DFT results

A (010)-oriented surface of MnP-type tungsten monophosphide (Pnma) (d_slab = 4.8 Å) was studied in r2SCAN meta-GGA, where its work function equals 4.68 eV.
A (10-10)-oriented surface of GaPd2Ba (P63/mmc) (d_slab = 11.4 Å) was studied in DFT (PBEsol), where its work function equals 3.24 eV.
Within DFT (PBEsol), a (010) film of Au3In2Sn (about 8 Å thick (on the ordered crystal's own axes), with Ag for the outermost In) is found to have a work function of 4.50 eV.
Within r²SCAN+D3(BJ)+SOC, a (100)-oriented surface of SrBa3 (C2/m) (d_slab = 15.3 Å) is found to have a work function of 2.30 eV.
A (10-10)-oriented surface of CaBaF2 (R-3m) (d_slab = 6.3 Å) was studied in SOGGA, where its work function equals 2.34 eV.
Within r²SCAN+SOC, a (101)-oriented surface of Al4Ta2Zr (I4/mmm) (d_slab = 12.6 Å) is found to have a work function of 4.56 eV.
A (101)-oriented surface of InZn2Hf3 (P4/mmm) (d_slab = 11.7 Å) was studied in DFT (PBEsol), where its work function equals 4.07 eV.
A (010)-oriented surface of TiZr2N2 (C2/m) (d_slab = 6.9 Å) was studied in r2SCAN meta-GGA, where its work function equals 3.39 eV.
Within GAM, a (010)-oriented surface of Cr2W3V3 (Immm) (d_slab = 10.7 Å) is found to have a work function of 4.64 eV.
A (110)-oriented surface of AuNiTi2 (P4mm) (d_slab = 6.7 Å) was studied in BEEF-vdW, where its work function equals 4.48 eV.
Within HSE06 hybrid DFT, a (110)-oriented surface of Heusler GaNi2Sc (d_slab = 10.5 Å) is found to have a work function of 3.83 eV.
Within DFT (PBEsol), a film with its surfaces parallel to the (010) planes of trisilver tetroxide (Ag3O4) (film thickness ~9 Å) is found to have a work function of 6.14 eV.